First-principles data

Task: estimate the RPBE on rescaled r²SCAN geometries result for cleavage on the (110) plane of IrAl (Pm-3m) (cut between atomic planes 2.12 Å apart, with Ir and Al outermost on both sides) (remark: not checked against measurements).
Answer: ideal work of separation to form two surfaces relaxed with (1×1) periodicity 3.21 J m-2, rigid W_sep (both faces together, unrelaxed) 3.63 J m-2 and σ_max of the rigid traction–separation curve (estimated at the r²SCAN peak position) 27.6 GPa

Task: estimate the LAK on r²SCAN geometries result for a Ga atom (bonded to 4 O; 3.31 Å from the defect) at an O vacancy (charge 0; the missing O was bonded to 2 In and 1 Ga; nearest metals In at 1.8 Å, In at 2.3 Å, Ga at 2.6 Å, Ga at 3.0 Å and Ga at 3.3 Å) in non-crystalline In–Ga–Zn oxide with [In]:[Ga]:[Zn] = 3:2:1 (remark: such values missed their lab check; a learned potential made the glass; it may ionize in a larger cell).
Answer: ⁷¹Ga quadrupolar coupling constant C_Q 24.2 MHz

Task: estimate the ωB97X-D3(BJ) result for gaseous Ir(CO)(NO)⁺ (doublet, cation of: carbonyl(nitrosyl)iridium).
Answer: d(Ir–C) 1.968 angstrom, d(Ir–N) 1.796 angstrom and C–Ir–N valence angle 135 degrees

Task: estimate the r²SCAN+rVV10 result for silicon (100)-(2×1) with a single chlorine on each dimer atom, after 6.8 Cl per nm² are replaced by fluorine (1.18 nm² slab cell) (remark: this method missed its lab check on level shifts).
Answer: modification-induced vacuum level shift, measured against the potential deep inside the slab 0.53 eV

Task: estimate the PBEsol (partly with r²SCAN force constants) + T-matrix and Boltzmann transport result for the Mg_Zn defect in indium gallium zinc oxide (ZnInGaO4) (R3m) (ordered supercell, charge state 0, 1E+20 defects/cc, isotropic average) (remark: the same calculation in r2SCAN missed its lab check; the real, disordered material conducts heat much less well).
Answer: lattice thermal conductivity at 300 K with defect scattering from the mass difference only 22.2 W m⁻¹ K⁻¹ and LTC at 300 K with the defect modelled solely by changes in interatomic force constants 23.0 W m⁻¹ K⁻¹

Task: estimate the RPBE//rev-vdW-DF2 result for Rh(111)-adsorbed BH2N(C(CH3)(NCH3))(CH3) (remark: the same calculation in rev-vdW-DF2 missed its lab check).
Answer: ΔE_ads (negative for stable adsorption) -0.95 eV and energy of formation from BH3(g), NH3(g), CH4(g) and H2(g) 3.10 eV

Q: What does DFT (PBEsol) give for wurtzite-structure Al0.75Sc0.25N with 16.7% of its cation sites occupied by Y (ε = -2% (biaxial), (0001) film, Al28Sc12Y8N48 SQS supercell, collective wurtzite-to-wurtzite inversion via the layered-hexagonal geometry) (remark: not checked against measurements)?
A: The ΔEsw (switching barrier) is 303.8 meV per formula unit and the total energy change on polarization reversal with the dopant configuration frozen is -2.9 meV per formula unit.

Task: estimate the transition-state theory on optB88-vdW//r²SCAN+rVV10 result for the reaction OctPO3H2 → C8H18O3P* + H* (by O-H scission, with the H going to the surface's N; OctPO3H2 = octylphosphonic acid) on clean TiN(100) surface (1.78 nm² supercell, gas pressure 10 Pa) (remark: r2SCAN+rVV10 missed its lab check on sticking probabilities; crowded by its periodic images; no saddle was found; the adsorbed molecule has all but reacted).
Answer: log10 of the forward turnover frequency in s⁻¹ at 250 °C, neglecting the reverse reaction 4.2

Q: What does RPBE give for H solute at the CSL-matched Rh(111)‖Ti(0001) interface (one solute atom per 1.00 nm², with Ti strained 1.6% and 1.6% to fit a 16:13 surface-cell match at 13.9° rotation) (remark: not checked against measurements; an idealized interface, with no sites tried inside the Ti)?
A: The energy change on moving the solute from an interstitial site in bulk Rh to the most stable segregation site is -0.88 eV.

Task: estimate the harmonic transition-state theory on RPBE//rev-vdW-DF2 result for MoOCl4* → MoCl4* + O* on Mo(110) precovered with 10.7 O/nm² (slab cell with a surface area of 1.12 nm²) (remark: the layer rearranges into a higher form than its reference, and a lower one may exist; a pose with a barely broken bond is lower; an adsorbed state may be short-lived; it may split as it lands; the layer has a lower arrangement that the search missed; the barrier may be far too high, as the path may not begin at the reactant's lowest pose; may be too fast, as any rise to the separated fragments isn't counted).
Answer: log10 kf(200 °C) in s⁻¹ 0.8, log10 kf(300 °C) in s⁻¹ 2.8 and log10 kf(400 °C) in s⁻¹ 4.1

Task: estimate the HSE06 on r²SCAN+rVV10 geometries result for monoclinic (P21/c) HfO2 (clamped to the polar phase's (101) plane at -2% biaxial strain, in its own lowest orientation) (remark: not checked against measurements; the monoclinic phase is strongly distorted).
Answer: calculated band gap 6.3 eV

Task: estimate the DFT (r2SCAN) result for the Pt_i defect in α-quartz silica (total magnetic moment 0 μB for q = 0 and 1 μB for q = -1) (remark: one charge is never the lowest (negative U); such energies were too low in their lab check).
Answer: vertical defect-to-conduction-band transition energy, initial charge -1 3.18 eV and classical (Franck-Condon) emission energy for radiative hole capture at charge -1 3.42 eV